We ran DFT (PBEsol) on TiSi$_3$C$_4$ in #115 (under biaxial strain of +2% in the (001) plane) and found that its average volume per atom is 11.2 A^3/atom.
When K$_2$CaF$_4$ in #139 is calculated with DFT (PBEsol), the E$_f$ is -3.23 eV per atom.
When VTiC in R3m is calculated with PW91, the density of electronic states g(E) within roughly 0.2 eV on either side of the Fermi level is 0.863 states/eV per atom and the Fermi-surface average of v$_F$ is 2.731 10⁵ m/s.
We ran PET-MAD-S 1.6 (machine-learned potential) on ScGaN$_2$ in #166 (under biaxial strain of -0.5% in the (0001) plane) and found that its E(ε) − E(0) is 0.881 meV/atom and its average in-plane normal stress (+ tensile, − compressive) is -2.753 GPa.
Measurements on unstrained C (diamond, Fd-3m) find a band gap of 5.3 eV (300 K). We ran GW (G₀W₀@PBE) on diamond (carbon) (under biaxial strain of -1% in the (001) plane) and found that its calculated E$_{gap}$ is 5.31 eV.
When MgCdSe2 in P-4m2 is calculated with DFT-LDA, the calculated E$_{gap}$ is 1.51 eV.
We ran DFT (PBEsol) on Ta2WCN2 in P-6m2, no. 187 and found that its ρ$_{0λ}$ within the basal plane is 17.98 10⁻¹⁶ Ω m², its bulk resistivity × MFP, c direction is 241.6 10⁻¹⁶ Ω m², its Voigt-Reuss-Hill Poisson ratio ν$_{VRH}$ is 0.246, its longitudinal wave speed c$_L$ in a polycrystal is 6.493 km/s, its polycrystalline transverse sound velocity is 3.767 km/s and its elastic Debye temperature θ$_D$ is 566.3 K.
When antifluorite sodium selenide (under biaxial strain of +2% in the (110) plane, other dimensions fixed) is calculated with DFT (PBEsol), the calculated E$_{gap}$ is 1.85 eV.